Simulation summary

formula & symmetry & case & functional & remark & CBM depth below vacuum [eV] \\
\hline
Y₂Ti₂O₅S₂ & #139 & (101) surface plane, t_film = 3.7 Å & r2SCAN+rVV10 & - & 4.23 \\
Ca₂MnBr₆ & - & neutral Br-site vacancy (VBr) (next to 3 Ca) in a sheet, calculated in a cell of 27 atoms & LDA & doubtful & 3.92 \\
LaCrOSe2 & C2/m & (010) surface, 3.9 Å film & HSE06 & doubtful & 4.94 \\
Cu₂Ge₃O₈ & #12 & (100) surface plane, t_film = 4.8 Å & r2SCAN+D3(BJ) & not the ground state & 5.92 \\
BaSrMgAs2 & Cmc21 & (100) surface, 6.8 Å film & r2SCAN & - & 2.93 \\
K₂NaCrH₆ & #225 & (110) surface plane, t_film = 5.7 Å & HSE06 & - & 1.59 \\
Ge5Si4C & R3m & (11-20) surface, 7.6 Å film & PBEsol & - & 4.65 \\
InAl₃P₂Sb₂ & #156 & (112̄0) surface plane, t_film = 6.3 Å & HSE06 & - & 4.28 \\
K₂Li₂SnTe₄ & #42 & (110) surface plane, t_film = 17.3 Å & LDA & - & 4.40 \\
Ba5Bi2O2 & C2/m & (110) surface, 10.3 Å film & PBEsol & - & 2.73 \\
BaBe₂N₂ & #140 & (101) surface plane, t_film = 9.3 Å & HSE06 & - & 1.29 \\
ScPo & #194 & (112̄0) surface plane, t_film = 8.0 Å & r2SCAN+D3(BJ) & - & 3.46 \\